Simulation summary

[r²SCAN] manganese rhodium germanide (MnRhGe) [Ima2, orthorhombic]: maximum local magnetic moment = 3.94 μ_B, magnitude of the spin polarization at the Fermi level = 35 %, lowest energy among non-FM spin configurations, referenced to FM = 51.1 meV per magnetic atom